Task: estimate the MACE-MPA-0 (machine-learned potential) result for NaCuCl2 in P3m1, No. 156.
Answer: volume 25 Å³ per atom

Task: estimate the HSE06@PBE result for Na2InCl3 in P-3m1, No. 164.
Answer: calculated band gap 3.4 eV

Q: What does PBE give for BaSrZr2O6 in P4/mmm (+1.5% biaxial strain in the (001) plane)?
A: The calculated smallest direct gap is 3.392 eV.

Task: estimate the SCAN result for K2NaGaAs2 in Ibam, No. 72 (remark: doubtful).
Answer: hole mass (harmonic mean over directions) 0.457 m_e